Simulation summary

## ordered Si$_{2.5}$Ge$_{0.5}$N$_{4}$ (No. 6), +3% biaxial strain in the (001) plane
PET-MAD-S 1.6 (machine-learned potential) results
energy relative to the unstrained cell: 24.81 meV/atom
mean in-plane stress, positive in tension: 12.13 GPa

## ordered KLi$_{4}$Ta$_{0.5}$Nb$_{0.5}$O$_{5}$ (No. 1), +0.8% biaxial strain in the (010) plane
SevenNet-0 (machine-learned potential) results
energy relative to the unstrained cell: 0.706 meV/atom
mean in-plane stress, positive in tension: 1.225 GPa

## ScTaP$_{2}$ (scandium tantalum phosphide) (No. 164), +3% biaxial strain in the (0001) plane, other dimensions held
PET-MAD-S 1.6 (machine-learned potential) results
energy relative to the unstrained cell: 28.23 meV/atom
mean in-plane stress, positive in tension: 8.302 GPa

## BAl$_{3}$As$_{4}$ (No. 38), +3% biaxial strain in the (100) plane, other dimensions held
PET-OMat-S+D3(BJ) (machine-learned potential) results
energy relative to the unstrained cell: 22.42 meV/atom
mean in-plane stress, positive in tension: 5.464 GPa